Formula & Symmetry & Case & Method & Remark & Result \\
\hline
(101̄1)-oriented rhombohedral Ti₄C surface & R3̄m & 10.3 Å thick & vdW-DF-cx & doubtful: it includes the strain energy of another functional's geometry & surface energy σ 2.52 J/m^2 \\
tetragonal CsLiHgSe₂ & I4̄m2 & - & LDA & - & hole effective mass (harmonic mean over directions) 0.320 mₑ \\
HfTaS₂Se₂ & - & antimony replacing hafnium (SbHf) in a sheet, 1 out of 6 & r²SCAN & doubtful & work function 4.94 eV \\
(0001)-oriented rhombohedral Ir₃Rh₃Pt surface & R3̄ & 8.8 Å thick & HSE06 & - & work function 5.34 eV \\
(101̄1)-oriented trigonal SrRu₂O₆ surface & P3̄1m & 10.2 Å thick & PBEsol & - & surface energy σ 0.71 J/m^2 \\
triclinic Pb₇S₄Se₃ & P1 & tellurium replacing selenium (TeSe) (site 2 of 3), 1 out of 6 & WC & - & calculated energy separation between the highest filled and lowest empty states 0.157 eV \\
monoclinic PtNb₂S₆ & C2/m & 2D sheet, 1-layer slab & rev-vdW-DF2 & - & cleaving energy 0.38 J/m^2 \\
InGa2Al5As8 & Cm & neutral In-on-Ga antisite (site 2 of 2), 32-atom cell & HSE06 & - & calculated largest eigenvalue gap in the neighborhood of the Fermi level 1.774 eV; calculated energy separation between the highest filled and lowest empty states 1.774 eV \\
monoclinic MgGeO₃ & P2₁/m & 2D sheet, 2 monolayers & HSE06+D3 & - & mean nearest-neighbour distance 1.787 Å; vertical distance between the top and bottom atoms 13.75 Å; average spacing between neighboring layers 7.486 Å \\
tetragonal Sr₂TaO₄ & I4/mmm & - & PBEsol & - & cell volume per atom 14.3 Å³/atom \\
hexagonal Nb₄NiInC₂ & P6̄m2 & - & HSE06 & doubtful: it includes the strain energy of another functional's geometry & formation energy -0.48 eV per atom \\
Ti6CSb2 & Fm-3m & (101) surface, 19.1 Å film & r²SCAN & - & DOS near EF (about ±0.2 eV) 0.957 states/eV per atom \\
(100)-oriented tetragonal Mg₄Bi₂N surface & I4/mmm & 10.9 Å thick & LDA & doubtful: it includes the strain energy of another functional's geometry & surface energy σ 0.84 J/m^2 \\
Co3Pd2 & P63/mmc & - & MACE-MPA-0 (machine-learned potential) & - & formation energy 0.09 eV per atom \\
(001)-oriented monoclinic RbNaCdO₂ surface & C2/c & 4.8 Å thick & LDA & - & calculated smallest direct gap 1.287 eV \\
Co2PtRh12 & I4/m & - & HSE12s & doubtful: it includes the strain energy of another functional's geometry & ΔE_mix vs. I4/m PtRh₄ and I4/m CoRh₄ -50.25 meV per atom \\
hexagonal Ti₆TaAlC₄ & P6̄m2 & neutral oxygen interstitial (Oᵢ), supercell size: 48 atoms, reference: pure elements & LDA & doubtful: it includes the strain energy of another functional's geometry & E_form -6.04 eV \\
tetragonal CuAl₄ & I4/mmm & gallium replacing aluminum (GaAl) (next to 12 Al), 1 out of 20 & r²SCAN & - & DOS near EF (about ±0.4 eV) 0.295 states/eV per atom \\
(110)-oriented cubic Cs₂SeCl₆ surface & Fm3̄m & 14.5 Å thick & LDA & doubtful: it includes the strain energy of another functional's geometry & surface energy σ 0.14 J/m^2 \\
Cu2HfSe2Te & C2/m & - & PET-OMat-S (machine-learned potential) & - & shear modulus (VRH average) 20.36 GPa; VRH-averaged elastic modulus E 52.16 GPa; νH 0.281; isotropic aggregate VP 3.097 km s⁻¹; shear sound speed (polycrystalline) 1.709 km s⁻¹; Debye temperature from elastic constants 198.0 K \\
monoclinic Al₂InGaTeSe₃ & Pm & - & rev-vdW-DF2 & - & me* 0.13 mₑ \\
orthorhombic Mn₂Zn₅Ga & Pbam & neutral zinc vacancy (VZn) (site 3 of 3), 32-atom supercell & r²SCAN & - & DOS near EF (about ±0.4 eV) 0.408 states/eV per atom; DOS spin polarization near EF -36.89 %; total magnetic moment per cell 25.93 μB; largest on-site spin moment 3.659 μB \\
monoclinic HfTiNi₂Si₂ & Cm & - & HSE06 & - & a-axis length 3.976 Å; lattice constant c 19.55 Å; mass per unit volume 7.442 g/cc; mean nearest-neighbour distance 2.386 Å; Si–neighbour distance averaged over the 4 closest atoms 2.438 Å \\
monoclinic FeCo₃B₄ & Pm & copper replacing cobalt (CuCo) (site 1 of 3), 1 out of 12 & r²SCAN & - & substitutional energy 1.05 eV \\